First-principles data

Calculations on Co(0001) on a BiOCl(001) (matlockite type) substrate with r2SCAN+rVV10 with HSE06 band edges yield an n-type barrier height of -0.07 eV. Calculations on the interface between a-TaO2.14N0.24 and GaN with r2SCAN with hybrid band edges (remark: a learned potential made the glass; this method failed a lab check: barrier for electrons) yield an electron tunneling barrier of 1.09 eV. Calculations on amorphous HfO2 on InGaSb2 with r2SCAN with hybrid band edges (remark: a learned potential made the glass; this method failed its lab check) yield an electron tunneling barrier of 2.928 eV and a hole tunneling barrier of 3.184 eV. Calculations on cubic TiCoSb(100) with a tetragonal Zr3Te(100) overlayer with r2SCAN+rVV10 with HSE06 band edges (remark: this method failed a lab check: a barrier's change between two metals on one substrate) yield an n-type barrier height of 0.35 eV and a p-type barrier height of 1.05 eV.